{"compound": "rutile-type tungsten dioxide", "method": "r²SCAN", "electronic DOS in a window of about ±0.2 eV centered on the Fermi energy [states/eV per atom]": 0.284}
{"compound": "Co3Pd3In2Bi2", "space_group": "Pmm2", "system": "at the lattice parameters of Co3Ag3In2Bi2", "method": "r²SCAN", "electronic DOS in a window of about ±0.2 eV centered on the Fermi energy [states/eV per atom]": 0.519, "spin polarisation in the vicinity of the Fermi level [%]": -26.79, "max. atomic spin moment m_s [Bohr magnetons]": 1.888}
{"compound": "cubic Laves phase GdPt2", "method": "r²SCAN", "electronic DOS in a window of about ±0.2 eV centered on the Fermi energy [states/eV per atom]": 0.401, "max. atomic spin moment m_s [Bohr magnetons]": 6.802}
{"compound": "CaZrPd4Bi2", "space_group": "R-3m", "system": "under 8 GPa", "method": "PBE", "electronic DOS in a window of about ±0.2 eV centered on the Fermi energy [states/eV per atom]": 0.266}
{"compound": "Sr4In2PN", "space_group": "Amm2", "system": "+1% uniaxial strain along [100]", "method": "PBE", "remark": "doubtful: the average over energy may be far from the value at the Fermi level itself, and can even change the other way", "electronic DOS in a window of about ±0.2 eV centered on the Fermi energy [states/eV per atom]": 0.507}
{"compound": "Fe2CoPtB2", "space_group": "Cm", "method": "PBEsol", "electronic DOS in a window of about ±0.2 eV centered on the Fermi energy [states/eV per atom]": 0.868, "spin polarisation in the vicinity of the Fermi level [%]": -45.52, "max. atomic spin moment m_s [Bohr magnetons]": 2.168}
{"compound": "simple cubic germanium", "method": "PW91", "electronic DOS in a window of about ±0.2 eV centered on the Fermi energy [states/eV per atom]": 0.488}
{"compound": "Si5C", "space_group": "I-4m2", "system": "-2% uniaxial deformation along [001]", "method": "revTPSS", "electronic DOS in a window of about ±0.2 eV centered on the Fermi energy [states/eV per atom]": 0.052}
{"compound": "TiNi2Cu", "space_group": "Fm-3m", "method": "PBE", "electronic DOS in a window of about ±0.2 eV centered on the Fermi energy [states/eV per atom]": 0.943, "average v_F [10⁵ m/s]": 3.282}
{"compound": "tetragonal NbRu", "method": "PBEsol", "electronic DOS in a window of about ±0.2 eV centered on the Fermi energy [states/eV per atom]": 1.167, "average v_F [10⁵ m/s]": 4.642, "energy relative to the CsCl-type phase [meV atom⁻¹]": -26.24}
{"compound": "tellurium", "space_group": "Pm-3m", "system": "+2% isotropic strain within the (001) plane", "method": "PBE", "electronic DOS in a window of about ±0.2 eV centered on the Fermi energy [states/eV per atom]": 0.601, "average v_F [10⁵ m/s]": 14.67, "average in-plane stress (tensile positive) [GPa]": 1.999}
{"compound": "Pt2GeSi", "space_group": "P4/mmm", "method": "PBE", "electronic DOS in a window of about ±0.2 eV centered on the Fermi energy [states/eV per atom]": 0.497, "average v_F [10⁵ m/s]": 6.499}
{"compound": "TiMo", "space_group": "Cmmm", "method": "PBE", "electronic DOS in a window of about ±0.2 eV centered on the Fermi energy [states/eV per atom]": 1.210, "average v_F [10⁵ m/s]": 4.418}
{"compound": "NiAuSn8", "space_group": "C222", "method": "r²SCAN", "electronic DOS in a window of about ±0.2 eV centered on the Fermi energy [states/eV per atom]": 0.384}
{"compound": "Si7C", "space_group": "P-43m", "method": "revPBE", "remark": "doubtful", "electronic DOS in a window of about ±0.2 eV centered on the Fermi energy [states/eV per atom]": 0.043}
{"compound": "MnCoPtNi", "space_group": "Pmmm", "system": "(100) biaxial strain, ε_∥ = -2.25%, ε_⊥ = 0", "method": "WC", "electronic DOS in a window of about ±0.2 eV centered on the Fermi energy [states/eV per atom]": 1.026, "average v_F [10⁵ m/s]": 2.714, "spin polarisation in the vicinity of the Fermi level [%]": 39.05, "max. atomic spin moment m_s [Bohr magnetons]": 2.707}